r2SCAN+rVV10 predicts that a surface O atom (bonded to Cu, and to C and Al of the adsorbate; 1.1 Å above the adsorbate-free surface's top heavy atom) beside reacted AlMe2Cl (split into CH3AlCl (on Cu and O) and CH3O (with O from the slab, with no bond to the surface)) on bare, unpassivated (111) Cu2O (coverage 0.81 per nm²) (remark: another termination may be more stable; the surface is metastable, as it has a lower form; other products may be lower) has an O-Cu bond distance of 1.90 Å, an O(surface)-C(adsorbate) bond distance of 1.44 Å and an O(surface)-Al(adsorbate) bond distance of 1.79 Å.